scandium–chromium neutral-atom pair in isolation, lowest electronic state found, head-on collision, by centre-of-mass energy by scalar-relativistic LDA (remark: not checked against measurements) => distance of closest approach (at 1 eV) 1.477 Å, distance of closest approach (at 3 eV) 1.419 Å, distance of closest approach (at 10 eV) 1.289 Å, distance of closest approach (at 30 eV) 1.118 Å, distance of closest approach (at 100 eV) 0.893 Å, distance of closest approach (at 300 eV) 0.689 Å
chlorine–hafnium neutral-atom pair in isolation, lowest electronic state found, head-on collision, by centre-of-mass energy by scalar-relativistic Hartree-Fock (remark: not checked against measurements) => distance of closest approach (at 300 eV) 0.823 Å, distance of closest approach (at 1000 eV) 0.583 Å, distance of closest approach (at 3000 eV) 0.4139 Å
nitrogen–aluminum neutral-atom pair in isolation, lowest electronic state found, head-on collision, by centre-of-mass energy by scalar-relativistic LDA (remark: not checked against measurements) => distance of closest approach (at 1000 eV) 0.2966 Å, distance of closest approach (at 3000 eV) 0.1673 Å
an isolated pair of neutral W and Os atoms, lowest electronic state found, head-on collision, by centre-of-mass energy by scalar-relativistic ωB97M-V (remark: not checked against measurements) => distance of closest approach (at 300 eV) 0.984 Å, distance of closest approach (at 1000 eV) 0.761 Å, distance of closest approach (at 3000 eV) 0.580 Å
magnesium–copper neutral-atom pair in isolation, lowest electronic state found, head-on collision, by centre-of-mass energy by scalar-relativistic PBE0 (remark: not checked against measurements) => distance of closest approach (at 1000 eV) 0.4399 Å, distance of closest approach (at 3000 eV) 0.2908 Å
nickel–rubidium neutral-atom pair in isolation, lowest electronic state found, head-on collision, by centre-of-mass energy by scalar-relativistic MP2 (remark: not checked against measurements; less sure, as one determinant describes the pair poorly; far from CCSD(T), as second order isn't enough) => distance of closest approach (at 3 eV) 1.683 Å
rubidium–tantalum neutral-atom pair in isolation, lowest electronic state found, head-on collision, by centre-of-mass energy by scalar-relativistic PBE0 (remark: not checked against measurements) => distance of closest approach (at 300 eV) 0.934 Å, distance of closest approach (at 1000 eV) 0.688 Å, distance of closest approach (at 3000 eV) 0.508 Å
helium–technetium neutral-atom pair in isolation, lowest electronic state found, head-on collision, by centre-of-mass energy by scalar-relativistic ωB97M-V (remark: not checked against measurements) => distance of closest approach (at 1 eV) 1.842 Å, distance of closest approach (at 3 eV) 1.394 Å, distance of closest approach (at 10 eV) 1.114 Å, distance of closest approach (at 30 eV) 0.877 Å, distance of closest approach (at 100 eV) 0.630 Å, distance of closest approach (at 300 eV) 0.4421 Å
silicon–cesium neutral-atom pair in isolation, lowest electronic state found, head-on collision, by centre-of-mass energy by scalar-relativistic CCSD(T) (remark: not checked against measurements) => distance of closest approach (at 1 eV) 2.311 Å, distance of closest approach (at 3 eV) 2.068 Å, distance of closest approach (at 10 eV) 1.758 Å, distance of closest approach (at 30 eV) 1.463 Å, distance of closest approach (at 100 eV) 1.123 Å, distance of closest approach (at 300 eV) 0.822 Å
iron–lead neutral-atom pair in isolation, lowest electronic state found, head-on collision, by centre-of-mass energy by scalar-relativistic ωB97M-V (remark: not checked against measurements) => distance of closest approach (at 300 eV) 0.897 Å, distance of closest approach (at 1000 eV) 0.661 Å, distance of closest approach (at 3000 eV) 0.4819 Å
helium–ruthenium neutral-atom pair in isolation, lowest electronic state found, head-on collision, by centre-of-mass energy by scalar-relativistic CCSD(T) (remark: not checked against measurements) => distance of closest approach (at 1000 eV) 0.2678 Å
lithium–selenium neutral-atom pair in isolation, lowest electronic state found, head-on collision, by centre-of-mass energy by scalar-relativistic Hartree-Fock (remark: not checked against measurements) => distance of closest approach (at 1000 eV) 0.2795 Å, distance of closest approach (at 3000 eV) 0.1656 Å
thallium–bismuth neutral-atom pair in isolation, lowest electronic state found, head-on collision, by centre-of-mass energy by scalar-relativistic CCSD(T) (remark: not checked against measurements) => distance of closest approach (at 300 eV) 1.088 Å
sodium–cesium neutral-atom pair in isolation, lowest electronic state found, head-on collision, by centre-of-mass energy by scalar-relativistic CCSD(T) (remark: not checked against measurements; the basis may hold a barely bound electron too tightly) => distance of closest approach (at 3000 eV) 0.3513 Å
an isolated pair of neutral Cr and Pd atoms, lowest electronic state found, head-on collision, by centre-of-mass energy by scalar-relativistic r2SCAN (remark: not checked against measurements) => distance of closest approach (at 1 eV) 1.766 Å, distance of closest approach (at 3 eV) 1.668 Å, distance of closest approach (at 10 eV) 1.492 Å, distance of closest approach (at 30 eV) 1.276 Å, distance of closest approach (at 100 eV) 1.028 Å, distance of closest approach (at 300 eV) 0.808 Å
vanadium–tantalum neutral-atom pair in isolation, lowest electronic state found, head-on collision, by centre-of-mass energy by scalar-relativistic r2SCAN (remark: not checked against measurements) => distance of closest approach (at 300 eV) 0.832 Å, distance of closest approach (at 1000 eV) 0.622 Å, distance of closest approach (at 3000 eV) 0.4474 Å